DFT results

Within r2SCAN+rVV10, the F-43m GaN(110)/Fd-3m La2Hf2O7(110) interface is found to have a work of separation W_sep of 1.03 J m-2, a closest atomic contact across the interface of 1.88 Å and an interface dipole barrier of 0.808 eV.

Within r2SCAN+rVV10, the Fm-3m Pt(111)/P6_3/mmc Ti2AlC(0001) interface, fit 2 is found to have a work of separation W_sep of 6.36 J m-2, a closest atomic contact across the interface of 2.44 Å and a ΔΦ (Pt relative to Ti2AlC) of 1.06 eV.

Within r2SCAN+rVV10, the Fm-3m NaCl(100)/Fm-3m LaP(100) interface is found to have a work of separation W_sep of 0.315 J m-2, a closest atomic contact across the interface of 2.97 Å and an interface dipole barrier of -0.338 eV.

Fm-3m MgS(100) on Pbca HfO2(001), fit 2 was studied in r2SCAN+rVV10 with HSE06 band edges, where its valence-band edge of MgS above that of HfO2 equals 1.88 eV and its conduction-band edge of MgS above that of HfO2 equals -0.298 eV.

Fm-3m LiI(100) on R3m InGaZnO4(11-20), fit 2 was studied in r2SCAN+rVV10 with HSE06 band edges, where its valence-band edge of LiI above that of InGaZnO4 equals 0.977 eV and its conduction-band edge of LiI above that of InGaZnO4 equals 2.95 eV.

Within r2SCAN+rVV10, the Fm-3m NbC(100)/I4_1md NbP(101) interface, fit 3 is found to have a work of separation W_sep of 2.17 J m-2, a closest atomic contact across the interface of 1.98 Å and a ΔΦ (NbC relative to NbP) of -0.817 eV.

Within r2SCAN+rVV10, F-43m TiCoSb(110) on I-42d CuInSe2(110) is found to have a work of separation W_sep of 2.00 J m-2, a closest atomic contact across the interface of 2.36 Å and an interface dipole barrier of -0.270 eV.

Within DFT (r2SCAN), LaYScAlO6 (space group P-1) is found to have an atomic volume of 12 Å³/atom.

TaB2 on CdSe(000-1) was studied in DFT (r2SCAN), where its interfacial energy γ equals 1.03 J m-2.

Pnma Na2S5(011) on I4/mmm Na2HgO2(001) was studied in r2SCAN+rVV10 with HSE06 band edges, where its valence-band edge of Na2S5 above that of Na2HgO2 equals -0.102 eV and its conduction-band edge of Na2S5 above that of Na2HgO2 equals -0.112 eV.

Within r2SCAN+rVV10, the P-6m2 NbN(10-10)/Fm-3m LiH(100) interface is found to have a closest atomic contact across the interface of 1.96 Å and an interface dipole barrier of 1.24 eV.

the P-6m2 GaSe(0001)/Pnma MoO3(100) interface was studied in r2SCAN+rVV10, where its work of separation W_sep equals 0.179 J m-2, its closest atomic contact across the interface equals 3.17 Å and its interface dipole barrier equals -1.25 eV.